Simulation summary

[HSE06] Al3AuIn3Ge2 (#189), under biaxial strain of +2.4% in the (10-10) plane, other dimensions fixed: density of states within about 0.2 eV of the Fermi energy = 0.352 states/eV per atom, avg. in-plane stress (+ = tension) = 3.282 GPa
[r²SCAN] Pt7Co2 (#162): density of states within about 0.2 eV of the Fermi energy = 0.801 states/eV per atom, spin polarization around the Fermi energy = -23.41 %, largest on-site spin moment = 2.203 μB